First-principles data

| formula | space group | system | method | remark | result | lab value |
|---|---|---|---|---|---|---|
| cubic strontium disilicide | - | point defect Al_Si, 1 out of 16 | r²SCAN | - | length of lattice vector a 6.564 Å; ⟨d⟩ from the doped site to its 3 NNs 2.457 Å; relative change in volume per atom 0.920 % | - |
| tetragonal TiTa2Mo5 | #139 | - | SG4 | - | D(E) averaged from about 0.4 eV below to about 0.4 eV above EF 0.825 states/eV per atom | - |
| Ti6N2O | P-31m | (10-10) surface, 4.5 Å film | PBEsol | - | electron work function 3.34 eV | - |
| triclinic FrGaSSe | #2 | - | HSE06 | - | theoretical minimum direct band gap 3.575 eV | - |
| orthorhombic TaW3N4 | #25 | - | HSE06 | - | D(E) averaged from about 0.4 eV below to about 0.4 eV above EF 0.361 states/eV per atom | - |
| GaBAs2 | P3m1 | neutral B-on-As antisite (site 2 of 6), 48-atom cell, from the pure elements | HSE06 | doubtful: it includes the strain energy of another functional's geometry | formation energy E_f 3.50 eV | - |
| tetragonal MoCuAl4 | #123 | vanadium incorporated on the Mo sublattice, 1 out of 4 | r²SCAN | - | D(E) averaged from about 0.4 eV below to about 0.4 eV above EF 0.480 states/eV per atom; spin polarization P close to the Fermi level 4.40 %; maximum spin magnetic moment on a single atom 2.063 μB | - |
| TaMo2CN2 | P-6m2 | (11-20) surface, 5.8 Å film | HSE06 | - | electron work function 4.38 eV | - |
| hexagonal Sr3PdSn3Bi2(10-10) surface | #189 | 7.1 Å thick film | BEEF-vdW | doubtful: it includes the strain energy of another functional's geometry | surface energy γ 0.38 J m-2 | - |
| SrRuZnP | P4/nmm | (101) surface, 11.1 Å film | HSEsol+SOC | - | theoretical bandgap energy 0.00 eV | - |
| cubic CoFe | #221 | - | HSE12s | - | theoretical bandgap energy 0.00 eV | CoFe (phase not stated): band gap 0 eV (metallic, no gap) |
| cubic titanium trialuminide(111) surface | - | 6.8 Å thick film | r²SCAN | - | mean nearest-neighbour (NN) spacing 2.739 Å; height difference between the highest and lowest nuclei in the film 4.910 Å; minimum atomic pair distance r_min 2.660 Å | - |
| monoclinic Ti4NbNi3Ge4 | #6 | point defect Pd_Ni (3-fold site), 1 out of 6 | PBEsol | - | D(E) averaged from about 0.4 eV below to about 0.4 eV above EF 0.697 states/eV per atom | - |
| Pt3GaO8 | R-3m | Hg substituting for Ga, 1 in 4 | BEEF-vdW | - | D(E) averaged from about 0.4 eV below to about 0.4 eV above EF 0.576 states/eV per atom | - |
| tetragonal NbRhAl2 | #123 | - | PET-OMAD-S (machine-learned potential) | - | ΔEf -0.67 eV per atom | - |
| monoclinic Mo3Re2S10 | #8 | - | HSE06+D3(BJ) | doubtful: the average over energy may be far from the value at the Fermi level itself, and can even change the other way | D(E) averaged from about 0.4 eV below to about 0.4 eV above EF 0.142 states/eV per atom | - |
| tetragonal La2BiSbO8 | #82 | - | r2SCAN0 | doubtful: it includes the strain energy of another functional's geometry | energy relative to the composition-weighted average of LaBiO4 and LaSbO4 in their I41/a forms 2.832 meV per atom | - |
| rhombohedral LaYGeSe(11-20) surface | #160 | 8.4 Å thick film | r2SCAN+SOC | doubtful: the gap is so narrow that the bands may be crossed or inverted | theoretical bandgap energy 0.04 eV | - |
| Ca3Ag2Zn | P4/mmm | (101) surface, 6.9 Å film | LDA | doubtful: it includes the strain energy of another functional's geometry | surface energy γ 1.15 J m-2 | - |
| triclinic Ba2MnAs2O8 | #2 | point defect V_O^0 (site 2 of 4), 26 atoms per supercell, pure elements as reference | HSE06 | - | formation energy E_f 2.46 eV | - |
| wurtzite-derived zinc silicon nitride | - | point defect Ag_Zn, 1 out of 8 | HSE06 | - | theoretical largest gap near EF 2.946 eV; net magnetic moment of the simulation cell (spin only) 1 μB; maximum spin magnetic moment on a single atom 0.299 μB | - |
| tetragonal In2PBi(110) surface | #122 | 6.7 Å thick film | HSE06 | - | theoretical minimum direct band gap 1.000 eV | - |
| MgZn4O5 | R3m | N substituting for O (site 4 of 5), 6.67% N | HSE06 | - | theoretical E_gap (HOMO-LUMO) 1.509 eV | - |
| Sr2HgAsSb | Cmc21 | - | PBEsol | - | lowest q = 0 optical phonon frequency ν_opt (minus sign if imaginary) 42.78 cm-1 | - |
| MgCoZn11 | P-1 | In substituting for Zn (next to 1 Co, 2 Mg and 9 Zn), 1 in 22 | HISS | - | D(E) averaged from about 0.4 eV below to about 0.4 eV above EF 0.261 states/eV per atom | - |
| orthorhombic Ag2Au6Al | #71 | - | r²SCAN | - | mass per unit volume 15.33 g/cc; mean nearest-neighbour (NN) spacing 2.841 Å; length of lattice vector a 4.000 Å; lattice constant b 8.745 Å; c-axis length 8.821 Å; mean bond length at the Ag site for 12-fold coordination 2.906 Å | - |
| tetragonal Rb2MgCdF6 | #123 | point defect O_F (next to 2 Cd), 1 out of 18 | r2SCAN+D3(BJ)-ATM | - | net magnetic moment of the simulation cell (spin only) 1 μB; maximum spin magnetic moment on a single atom 0.880 μB | - |
| tetragonal Ti4CoBi2(101) surface | #140 | 4.4 Å thick film | PBEsol | - | theoretical bandgap energy 0.00 eV | - |
| orthorhombic AgCu2GaS4 | #42 | - | r²SCAN | - | D(E) averaged from about 0.4 eV below to about 0.4 eV above EF 0.583 states/eV per atom | - |
| rhombohedral Ta4Mo3 | #160 | point defect Nb_Mo (next to 1 Mo and 7 Ta), 1 out of 12 | BLYP | doubtful: it includes the strain energy of another functional's geometry | substitution energy 0.36 eV | - |
| triclinic ordered Sn0.25Ge0.5625Si0.1875 | #1 | point defect P_Ge (site 7 of 9), 1 out of 18 | PBEsol | doubtful | substitution energy 0.14 eV | - |
| tetragonal CaRhSi | #129 | - | MACE-MPA-0 (machine-learned potential) | - | ΔEf -0.86 eV per atom | - |